Computed values

When NiFeF₄ in Pnc2 is calculated with r²SCAN+U, the formation energy is -2.40 eV per atom.

We ran r²SCAN+U on Tl₂FeSnF₆ in Pmmn and found that its formation energy is -2.22 eV per atom.

We ran r²SCAN+U on HgNiF₆ in R3̄ and found that its formation energy is -1.61 eV per atom.

When Ti₂Ni₄GaAl in P4/mmm is calculated with r²SCAN, the formation energy is -0.59 eV per atom.

We ran r²SCAN+rVV10 on Cs3ZnCl5 in I4/mcm and found that its formation energy is -2.11 eV per atom.

We ran r²SCAN on Pd₇AgSb₂ in I4/mmm and found that its formation energy is -0.28 eV per atom.

We ran r²SCAN+rVV10 on La₃As₂Se in P3̄m1 and found that its formation energy is -2.03 eV per atom.

We ran r²SCAN on V₅W₅Si₆ in Cm and found that its formation energy is -0.41 eV per atom.

When RbBrF₂ in R3̄m is calculated with r²SCAN, the formation energy is -1.87 eV per atom.

We ran r²SCAN+rVV10 on CsErSiS₄ in P2₁2₁2₁ and found that its formation energy is -1.68 eV per atom.

When LiRuF6 in R-3 is calculated with r²SCAN, the formation energy is -2.34 eV per atom.

We ran r²SCAN on AuRh2Te4 in C2/m and found that its formation energy is -0.29 eV per atom.

We ran r²SCAN+rVV10 on Cs2Ag2ThS4 in C2/m and found that its formation energy is -1.40 eV per atom.

When BaCoRuP₂ in I4̄m2 is calculated with r²SCAN, the formation energy is -0.96 eV per atom.

When K₂TlMoCl₈ in P2/m is calculated with r²SCAN+U+rVV10, the formation energy is -1.44 eV per atom.

We ran r²SCAN+U on MoF₃ in Pm3̄m and found that its formation energy is -2.77 eV per atom.